DFT results

1. bare (010) surface of NiSi (space group Pnma, b < a and b < c), Cl atom (bonded to Sn) of intact adsorbed SnCl4, coverage 0.89 per nm²: r²SCAN+rVV10 (remark: the thin slab distorts; the surface is metastable, as it has a lower form; partly dissociated, with a bond stretched by over 18%; at best metastable, as a reacted form is lower) bonded Cl–Sn distance 2.35 Å, height h above the top non-H atom of the adsorbate-free slab 4.6 Å
2. a single Mo adatom on Mo(100): r²SCAN+rVV10 (remark: this method missed its lab check on barriers; the search for paths was incomplete; a lower route may have been missed; a saddle lies slightly off the traced path; probably depends on the cell's size; the slab's magnetism may be an artefact) ΔE_hop, easy direction 1.914 eV, barrier for replacement of a surface-layer atom by the adatom (exchange process) 1.541 eV
3. metathesis reaction CrO2Cl2 + Zn(C2H5)2 → CrO2(C2H5)Cl + Zn(C2H5)Cl in the gas phase: transition-state theory with Eckart tunneling on r²SCAN-D4//ωB97X-D3(BJ) (remark: not checked against measurements) log10 rate constant (cm3 molecule-1 s-1, 100 °C, high-P limit) -16.5, log10 rate constant (cm3 molecule-1 s-1, 200 °C, high-P limit) -16.3, log10 rate constant (cm3 molecule-1 s-1, 300 °C, high-P limit) -16.2, log10 rate constant (cm3 molecule-1 s-1, 400 °C, high-P limit) -16.1
4. amorphous multicomponent oxide with In, Ga and Zn cations in a mole ratio of 5:1:6, 12 O atoms (those within 4 Å of the defect) at an O vacancy (charge +2; the missing O was bonded to 1 In and 3 Zn; nearest metals Zn at 1.8 Å, Zn at 2.4 Å, Zn at 2.5 Å, Zn at 2.9 Å and In at 3.2 Å): DFT (r2SCAN) (remark: not checked against measurements; a learned potential made the glass; without the cell's charged background, about 0.2 eV higher per unit of positive charge) average O 1s XPS binding-energy shift (initial-state approximation, referenced to the same atoms without the defect) -0.05 eV
5. the reaction Al(CH3CH(CH2)CH3)Cl2* → AlCl2* + CH3CH(CH2)CH3* on Al/Sc-terminated Al3Sc(111): harmonic transition-state theory on RPBE//rev-vdW-DF2 200 °C forward rate constant, log10(k/s⁻¹) 3.2, 300 °C forward rate constant, log10(k/s⁻¹) 4.8, 400 °C forward rate constant, log10(k/s⁻¹) 6.0, 300 °C reverse rate constant per site at unit coverages, log10(k/s⁻¹) 6.6, log10 of the probability of reaction per surface impingement from the gas at 300 °C -8.1
6. α-cristobalite SiO2(101) surface with 4.9 single silanols/nm², etch step (*O)3ZrF + HF(g) → (*O)2ZrF2···*OH (HF adding across the Zr-O back bond; Zr in place of the reacting Si atom), 1.63 nm² cell: r²SCAN+rVV10 (remark: not checked against measurements; a lower adsorbed state, with the proton already passed, may exist) adsorption energy E_ads before reaction (negative = exothermic) -0.92 eV
7. As DB [one Al, one Ga, one In back-bonded] near the Al2O3/As-terminated In0.5Ga0.5As(001) interface, 1.0 Å into the In0.5Ga0.5As from interface 2, the lower As-terminated (001) face of In0.5Ga0.5As against Al2O3, total charge 0, reaction: As-H + H′2 → As-H′ + HH′: DFT (r2SCAN) (remark: one path at one site in one model; an end point may not be fully relaxed; not checked against measurements) relative energy of the initial configuration (zero: neutral passivated defect alone + gaseous H2) 0.28 eV, energy of the final configuration relative to an isolated uncharged passivated centre and one H2 molecule in vacuum 0.28 eV
8. reaction Al(CH3)2(Cp)* → Al(CH3)(Cp)* + CH3* on Al/Rh-terminated RhAl(110): rev-vdW-DF2 TS Al···C distance (bond cleavage) 3.23 Å, magnitude of the imaginary frequency at the transition state in the rigid-slab approximation 89 1/cm, Bader charge on the adsorbate in the transition state (net) -0.14 e, ZPE correction to Ea,fwd -0.04 eV
9. otherwise H-covered Si(110), loss peak (mostly the Si-H stretch of SiH bonded to three Si) in the infrared difference spectrum (after less before, reacting groups only, field normal to the surface, 20 cm-1 line width) of the step SiH3* → SiH* + H2(g) (at two bonded surface atoms (Si-SiH3 and Si-H)), 1.3 nm² cell: r²SCAN+rVV10 (remark: the product may have lower forms) harmonic frequency 2152 1/cm
10. reactant-complex minimum on the gas-phase potential energy surface for the oxidative addition Ru(CO)3 + H2O → RuH(OH)(CO)3, singlet: ωB97M-V//ωB97X-D3(BJ) (remark: not checked against measurements) enthalpy change from the free reactants at 298 K -91.7 kJ/mol
11. the reaction Rh(C2H4)2(Cp)* + H* → Rh(C2H4)2* + CpH* on Rh(111) precovered with 5.1 H per nm², 1.57 nm² cell: r²SCAN+rVV10//rev-vdW-DF2 (remark: the same calculation in rev-vdW-DF2 missed its lab check on clean surfaces' barriers; the barrier may be too low, as DFT didn't follow the whole path; DFT didn't follow the whole path; the slab's lower magnetic state isn't used) E_act vs. separately adsorbed reactants 1.16 eV
12. low-density amorphous InGaZnO4 (4.75 g/cm³), O atom (bonded to 2 In and 1 Zn; 3.89 Å from the defect) at interstitial H (charge +1; as a hydroxyl; nearest metals In at 2.5 Å, In at 2.6 Å, In at 2.7 Å, Zn at 2.9 Å and Ga at 3.2 Å): DFT (r2SCAN) (remark: not checked against measurements; a learned potential made the glass; without the cell's charged background, about 0.2 eV higher per unit of positive charge; with the core hole its sign may differ) O 1s binding energy shift in the initial-state approximation, relative to the O mean in the pristine film 0.04 eV, initial-state O 1s core-level shift (CLS) from the same atom's binding energy in the pristine structure 0.22 eV